{"compound": "In7Se2S7", "space_group": "C2/m", "method": "r2SCAN+rVV10", "width of the transparency window above the lowest plasmon [eV]": 0.00, "width of the spectral range with hyperbolic behavior [eV]": 0.00, "chroma C*": 13, "L* colour parameter": 50, "color coordinate a*": -1, "color coordinate b*": -13}
{"compound": "Mo3O7F2", "space_group": "C2", "method": "r2SCAN meta-GGA", "width of the transparency window above the lowest plasmon [eV]": 0.85, "width of the spectral range with hyperbolic behavior [eV]": 0.00, "chroma C*": 42, "L* colour parameter": 34, "color coordinate a*": 40, "color coordinate b*": -12}
{"compound": "Na3GaV2O4", "space_group": "R-3m", "method": "r2SCAN meta-GGA", "width of the transparency window above the lowest plasmon [eV]": 0.00, "chroma C*": 9, "L* colour parameter": 80, "color coordinate a*": 2, "color coordinate b*": 9, "lowest of the three principal plasma energies [eV]": 0.16}
{"compound": "NbTeS4", "space_group": "P21/c", "method": "r2SCAN meta-GGA", "width of the transparency window above the lowest plasmon [eV]": 0.00, "width of the spectral range with hyperbolic behavior [eV]": 1.79, "chroma C*": 15, "L* colour parameter": 59, "color coordinate a*": 13, "color coordinate b*": 8}
{"compound": "La4O3N", "space_group": "Pm-3m", "method": "r2SCAN meta-GGA", "width of the transparency window above the lowest plasmon [eV]": 0.00, "width of the spectral range with hyperbolic behavior [eV]": 0.00, "chroma C*": 56, "L* colour parameter": 73, "color coordinate a*": 13, "color coordinate b*": 55}
{"compound": "rutile TaO2", "space_group": "P42/mnm", "method": "r2SCAN meta-GGA", "width of the transparency window above the lowest plasmon [eV]": 0.94, "width of the spectral range with hyperbolic behavior [eV]": 1.93, "chroma C*": 1, "L* colour parameter": 67, "color coordinate a*": 0.00, "color coordinate b*": 1}
{"compound": "YW2O6", "space_group": "Pmc21", "method": "r2SCAN meta-GGA", "width of the transparency window above the lowest plasmon [eV]": 1.76, "width of the spectral range with hyperbolic behavior [eV]": 0.36, "chroma C*": 24, "L* colour parameter": 88, "color coordinate a*": -7, "color coordinate b*": 23}
{"compound": "CaSc4O6", "space_group": "Cmcm", "method": "r2SCAN meta-GGA", "width of the transparency window above the lowest plasmon [eV]": 2.85, "width of the spectral range with hyperbolic behavior [eV]": 0.69, "chroma C*": 87, "L* colour parameter": 68, "color coordinate a*": 27, "color coordinate b*": 83}
{"compound": "rock-salt TiN", "space_group": "Fm-3m", "method": "r2SCAN meta-GGA", "width of the transparency window above the lowest plasmon [eV]": 0.00, "width of the spectral range with hyperbolic behavior [eV]": 0.00, "chroma C*": 54, "L* colour parameter": 87, "color coordinate a*": -3, "color coordinate b*": 54}
{"compound": "NbWO2Cl4", "space_group": "Cm", "method": "r2SCAN meta-GGA", "width of the transparency window above the lowest plasmon [eV]": 1.35, "width of the spectral range with hyperbolic behavior [eV]": 1.60, "chroma C*": 14, "L* colour parameter": 44, "color coordinate a*": 9, "color coordinate b*": -11}
{"compound": "Zn3In20SnO32", "space_group": "P-43m", "method": "r2SCAN+rVV10", "width of the transparency window above the lowest plasmon [eV]": 0.00, "width of the spectral range with hyperbolic behavior [eV]": 0.00, "chroma C*": 9, "L* colour parameter": 28, "color coordinate a*": 5, "color coordinate b*": -7}
{"compound": "Mg6Ti3O5N4", "space_group": "P-3m1", "method": "r2SCAN meta-GGA", "width of the transparency window above the lowest plasmon [eV]": 0.38, "width of the spectral range with hyperbolic behavior [eV]": 0.69, "chroma C*": 16, "L* colour parameter": 35, "color coordinate a*": 0.00, "color coordinate b*": -16}
{"compound": "Sc2HfN3", "space_group": "Immm", "method": "r2SCAN meta-GGA", "width of the transparency window above the lowest plasmon [eV]": 0.75, "width of the spectral range with hyperbolic behavior [eV]": 0.00, "chroma C*": 70, "L* colour parameter": 46, "color coordinate a*": 70, "color coordinate b*": 3}
{"compound": "MgTiON", "space_group": "P4/mmm", "method": "r2SCAN meta-GGA", "width of the transparency window above the lowest plasmon [eV]": 0.00, "width of the spectral range with hyperbolic behavior [eV]": 0.38, "chroma C*": 46, "L* colour parameter": 62, "color coordinate a*": 24, "color coordinate b*": 39}
{"compound": "KBa5Bi6O18", "space_group": "P3", "method": "r2SCAN meta-GGA", "width of the transparency window above the lowest plasmon [eV]": 0.00, "width of the spectral range with hyperbolic behavior [eV]": 0.00, "chroma C*": 14, "L* colour parameter": 35, "color coordinate a*": -3, "color coordinate b*": -14}
{"compound": "ScAlZr12N16", "space_group": "P4/mmm", "method": "r2SCAN meta-GGA", "width of the transparency window above the lowest plasmon [eV]": 0.04, "width of the spectral range with hyperbolic behavior [eV]": 0.00, "chroma C*": 10, "L* colour parameter": 42, "color coordinate a*": 4, "color coordinate b*": -8}